According to rev-vdW-DF2, subsurface interstitial F under the Al/Ru-terminated RuAl(110) surface (the most weakly bound atom of an adsorbed layer of 5.3 F atoms/nm² (4 per cell), with the others left on the surface, most stable site up to 2.15 Å deep) has a F z-coordinate relative to the top atoms of the clean slab (positive towards vacuum) of -1.48 Å, a F–Al NN distance of 1.86 Å, a F–Ru NN distance of 2.13 Å, a minimum separation between this F and the remaining F adatoms of 5.20 Å and a Bader charge on F of -0.94 e.